DFT results

[r²SCAN] Ti3Ir2Zn2 (#65): formation enthalpy = -0.6 eV atom⁻¹
[r²SCAN] Pr3(BO3)2Cl3 (#176): formation enthalpy = -3.1 eV atom⁻¹
[r²SCAN] RbKRuF6 (P312): formation enthalpy = -2.5 eV atom⁻¹
[r²SCAN] LaPdGa (#62): formation enthalpy = -0.9 eV atom⁻¹
[r2SCAN+rVV10] CsTlB2Cl8 (#148): formation enthalpy = -1.4 eV atom⁻¹
[r²SCAN] PaPtCuSi2 (#119): formation enthalpy = -0.8 eV atom⁻¹
[r²SCAN] Sc5Mg2Fe2 (Cmce): formation enthalpy = 0.0 eV atom⁻¹
[r²SCAN] CaMnRhSi2 (#119): formation enthalpy = -0.7 eV atom⁻¹
[r2SCAN+rVV10] Mn2SCl2 (#164): formation enthalpy = -1.4 eV atom⁻¹
[r²SCAN] Mg3PdGa (#59): formation enthalpy = -0.4 eV atom⁻¹
[r²SCAN] KTe2O6 (#12): formation enthalpy = -1.3 eV atom⁻¹
[r2SCAN+rVV10] BaCa5Te6 (#12): formation enthalpy = -1.9 eV atom⁻¹
[r2SCAN+rVV10] SmYO2Br2 (#99): formation enthalpy = -3.3 eV atom⁻¹
[r2SCAN+U] MgMn4Si8O22 (#1): formation enthalpy = -2.8 eV atom⁻¹
[r2SCAN+rVV10] C6H16Cu2F4N2O6P2 (#14): formation enthalpy = -1.0 eV atom⁻¹
[r2SCAN+rVV10] K3LiCe2S6 (C2/m): formation enthalpy = -1.8 eV atom⁻¹
[r²SCAN] DyMgPd (#189): formation enthalpy = -0.7 eV atom⁻¹
[r²SCAN] Y10FeCd3 (#194): formation enthalpy = -0.2 eV atom⁻¹
[r²SCAN] Sr2InSi (#38): formation enthalpy = -0.5 eV atom⁻¹
[r²SCAN] YSc2Zn2 (P4/mbm): formation enthalpy = -0.2 eV atom⁻¹
[r²SCAN] Rb2Au3 (#71): formation enthalpy = -0.3 eV atom⁻¹
[r²SCAN] calcium zirconate (CaZrO3) (#167): formation enthalpy = -3.6 eV atom⁻¹ [experiment: CaZrO3 (Pnma): formation enthalpy -1766.9 kJ/mol (298 K)]
[r²SCAN] Zr2PdAl2 (#127): formation enthalpy = -0.7 eV atom⁻¹
[r²SCAN] Ag3TeF7 (#36): formation enthalpy = -1.6 eV atom⁻¹
[r²SCAN] V3Fe2N (#213): formation enthalpy = -0.5 eV atom⁻¹
[r²SCAN] Na2LiNpS4 (#10): formation enthalpy = -1.5 eV atom⁻¹
[r²SCAN] TlSrIO6 (P312): formation enthalpy = -1.2 eV atom⁻¹
[r²SCAN] YRh4P2 (P42/mnm): formation enthalpy = -1.0 eV atom⁻¹
[r²SCAN] SrSeF6 (#225): formation enthalpy = -2.6 eV atom⁻¹
[r2SCAN+rVV10] Cu2Cd3Cl8 (#12): formation enthalpy = -1.2 eV atom⁻¹
[r2SCAN+U] FrZnMnF6 (#74): formation enthalpy = -2.8 eV atom⁻¹
[r2SCAN+rVV10] BaHTe (R3m): formation enthalpy = -1.4 eV atom⁻¹